Within hybrid DFT (HSE06), monoclinic BLiO3Sr (No. 14) is found to have an E_form of -2.7 eV/atom.